First-principles data

We ran r²SCAN+D3(BJ) on SiSe2 (Ibam) (-3.6% uniaxial strain along [001]) and found that its m_e* is 0.72 mₑ.
When Cu2Se (Pn-3m) (at 3 GPa) is calculated with PBEsol+D3, the m_e* is 0.23 mₑ.